Simulation summary

Task: estimate the r²SCAN result for a Zn atom (bonded to 4 O; 2.84 Å from the defect) at interstitial H (charge -1; as H on metal; nearest metals In at 1.8 Å, Zn at 2.0 Å, In at 2.2 Å, In at 2.7 Å and Zn at 2.8 Å) in amorphous InGaZnO4 (remark: not checked against measurements; a learned potential made the glass; usually not the lowest form at this charge; without the cell's charged background, about 0.2 eV higher per unit of positive charge; with the core hole its sign may differ).
Answer: Zn 1s BE shift (initial state only) vs. mean Zn BE of the defect-free film -0.10 eV and initial-state ΔBE(Zn 1s) vs. the same atom without the defect -0.11 eV

Task: estimate the r²SCAN result for a Zn atom (bonded to 4 O; 3.42 Å from the defect) at an O vacancy holding one H (charge +1; as H on metal; the missing O was bonded to 2 In, 1 Ga and 1 Zn; nearest metals Ga at 2.0 Å, In at 2.3 Å, In at 2.5 Å, Zn at 2.5 Å and In at 3.4 Å) in amorphous In-Ga-Zn oxide (In:Ga:Zn = 5:1:3) (remark: not checked against measurements; a learned potential made the glass; without the cell's charged background, about 0.2 eV higher per unit of positive charge; with the core hole its sign may differ).
Answer: Zn 1s BE shift (initial state only) vs. mean Zn BE of the defect-free film 0.06 eV and initial-state ΔBE(Zn 1s) vs. the same atom without the defect 0.09 eV